Compound, Symmetry, Case, Theory, Remark, Highest-frequency Γ mode without LO–TO splitting [1/cm]
InGaO3, R3c, "+1.6% uniaxial strain along [11-20], other dimensions held", PBEsol, without LO-TO splitting, 616
HgAl, P-6m2, -, PBEsol, without LO-TO splitting, 209